{"compound": "Au1 Cu1 Pd8", "space_group": "No. 65", "method": "r²SCAN", "density ρ [g/cm^3]": 12.42, "average distance from each atom to its closest neighbor [angstrom]": 2.737, "a-axis lattice constant [angstrom]": 3.875, "unit cell dimension b [angstrom]": 19.85, "unit cell dimension c [angstrom]": 3.866, "average distance between Cu and its 12 nearest neighbours [angstrom]": 2.751}
{"compound": "Rh5 W1", "space_group": "No. 189", "method": "GGA-PBEsol", "resistivity ρ at 300 K [μΩ·cm]": 15.5}